DFT results

* adsorbate-free β-Si₃N₄(0001), F atom (in C4F5; bonded to C, and to Si of the surface) of reacted octafluorocyclobutane (split into C4F5 (on N and Si) and 3 × F (on Si)), adsorption density 0.67 nm⁻²: r²SCAN+rVV10 (remark: the surface is metastable, as it has a lower form; other products may be lower) bond length F-C 1.57 Å, bond length F-Si (to the surface) 1.76 Å, height above the adsorbate-free surface's top heavy atom 1.1 Å